compound  space group  case  functional  remark  result
Ta-Pt compound TaPt₂  Cmcm, No. 63  -  PBEsol + SOC  -  superconducting temperature at other mu star (0.10) 0.28 K; superconducting temperature at other mu star (0.16) 0.00 K
Ca2GaVO6  P21/c  -  r2SCAN meta-GGA  -  electronic permittivity 5.79; ionic permittivity 56.1; refractive index 2.41; birefringence 0.026; reflectance below the gap 0.171; electronic polarisability 15.7 Å³ per formula unit
MgSiO₃ perovskite  -  -  r2SCAN meta-GGA  -  vibrational free energy (50 K) 90 meV/atom; vibrational free energy (100 K) 90 meV/atom; vibrational free energy (200 K) 86 meV/atom; vibrational free energy (298 K) 78 meV/atom; vibrational free energy (600 K) 19 meV/atom; vibrational free energy (1000 K) -110 meV/atom
Nb₂Si₂O₈(SO₄)  Cc, No. 9  -  r2SCAN meta-GGA  signs depend on the cell's orientation  piezoelectric strain coefficient (d11) 2.2 pC/N; piezoelectric strain coefficient (d12) 0.0 pC/N; piezoelectric strain coefficient (d13) -2.4 pC/N; piezoelectric strain coefficient (d15) -0.9 pC/N; piezoelectric strain coefficient (d24) 4.8 pC/N; piezoelectric strain coefficient (d26) 2.4 pC/N
HgIBr  Cmc2₁, No. 36  -  r2SCAN+rVV10  -  isochoric specific heat at 298 K 0.180 J/(g K)
Sr₂MnN₃ (strontium manganese nitride)  P1̄, No. 2  evaluated at temperature T = 600 K  r2SCAN meta-GGA  -  lattice thermal conductivity (a) 1.4 W/(m K); lattice thermal conductivity (b) 2.0 W/(m K); lattice thermal conductivity (c) 2.1 W/(m K)
Li4Al3Si3O12Cl  P-43n  -  r2SCAN meta-GGA  -  strongest infrared line 941 cm-1; strongest infrared line's intensity 4932 km/mol; total infrared intensity 13564 km/mol; highest polar longitudinal frequency 1051 cm-1
alpha-LiAlH₄  -  -  r2SCAN meta-GGA  -  highest phonon frequency 1927 cm-1; highest longitudinal phonon frequency at gamma 1923 cm-1; mean phonon frequency 775 cm-1; Debye temperature of the mean phonon frequency 1487 K; widest phonon gap 704 cm-1; zero point energy 144.1 meV/atom
Co(SO4)2  C2/m  at 300 K  r2SCAN+U+rVV10  -  frequency below which heat is carried in 100 nm grains (50%) 98 cm-1; frequency below which heat is carried in 100 nm grains (90%) 347 cm-1
SrTa2O6  P4/mmm  -  r2SCAN meta-GGA  -  rms displacement along one axis at 298 K (Sr) 0.078 Å; rms displacement along one axis at 298 K (Ta) 0.058 Å; rms displacement along one axis at 298 K (O) 0.091 Å
AgScCr2O8  I-4m2  electrons  r2SCAN + SOC  The undoped crystal's own electrons and holes change the coefficient by 10 μV/K or more up to 10¹⁹ per cm³ at 900 K, and the second set's often at heavier doping and lower temperature too. Those values hang on the gap, and on giving electrons and holes the same relaxation time. r2SCAN usually makes a gap too narrow. HSE06 gives these bands a gap of 1.73 eV  highest power factor over relaxation time (300 K) 4.7 ×10¹⁰ W/(m K² s); highest power factor over relaxation time (600 K) 13 ×10¹⁰ W/(m K² s); highest power factor over relaxation time (900 K) 22 ×10¹⁰ W/(m K² s)
Ba₃Sr₂Si₂N₆  C2/c, No. 15  -  r2SCAN meta-GGA  -  highest phonon frequency 853 cm-1; highest longitudinal phonon frequency at gamma 853 cm-1; mean phonon frequency 329 cm-1; Debye temperature of the mean phonon frequency 631 K; widest phonon gap 52 cm-1; zero point energy 61.2 meV/atom